Within r2SCAN, LaPtGa (No. 194) is found to have a wavelength of the dip in R(λ) of 480 nm and a R<sub>min</sub> at the reflectivity dip of 33 %.

Y6RuGa2 (P-62m) was studied in r2SCAN, where its wavelength of the dip in R(λ) equals 560 nm and its R<sub>min</sub> at the reflectivity dip equals 43 %.

LaMgPt<sub>2</sub>Zn<sub>2</sub> (No. 164) was studied in r2SCAN, where its wavelength of the dip in R(λ) equals 460 nm and its R<sub>min</sub> at the reflectivity dip equals 43 %.

YbCoGe<sub>2</sub> (No. 63) was studied in r2SCAN, where its wavelength of the dip in R(λ) equals 500 nm and its R<sub>min</sub> at the reflectivity dip equals 33 %.